{"compound": "Si2GeSn", "space_group": "Ama2", "method": "PBEsol", "mean atomic volume [A^3/atom]": 24.0}
{"compound": "orthorhombic SnCdAs2", "space_group": "Fdd2, no. 43", "method": "PET-MAD-S 1.6 (machine-learned potential)", "mean atomic volume [A^3/atom]": 28.4}
{"compound": "monoclinic PtTi5", "space_group": "P2/m, no. 10", "method": "PBEsol", "mean atomic volume [A^3/atom]": 15.9}
{"compound": "monoclinic ZnIrYCa", "space_group": "C2, no. 5", "method": "SevenNet-l3i5 (machine-learned potential)", "mean atomic volume [A^3/atom]": 23.4}
{"compound": "tetragonal GaRh2CaSi", "space_group": "P4/nmm, no. 129", "method": "PBEsol", "mean atomic volume [A^3/atom]": 16.9}
{"compound": "rhombohedral CoFe6", "space_group": "R-3, no. 148", "method": "MACE-MPA-0 (machine-learned potential)", "mean atomic volume [A^3/atom]": 11.8}
{"compound": "monoclinic AgAu8Pd2", "space_group": "C2/m, no. 12", "method": "PBEsol", "mean atomic volume [A^3/atom]": 16.5}
{"compound": "Ca3SbBr3", "space_group": "Pm-3m", "method": "SevenNet-0 (machine-learned potential)", "mean atomic volume [A^3/atom]": 33.2}
{"compound": "NbV3Cr2Co2", "space_group": "I4mm", "method": "PET-OMat-S (machine-learned potential)", "mean atomic volume [A^3/atom]": 12.8}
{"compound": "trigonal Ga3Ni9BC2", "space_group": "P-3m1, no. 164", "method": "HSE06", "mean atomic volume [A^3/atom]": 10.6}
{"compound": "TiV3Ru8Ni4", "space_group": "I4/mmm", "method": "PBEsol", "mean atomic volume [A^3/atom]": 12.5}
{"compound": "trigonal SnInScF6", "space_group": "P3, no. 143", "method": "r2SCAN+rVV10", "remark": "doubtful", "mean atomic volume [A^3/atom]": 16.6}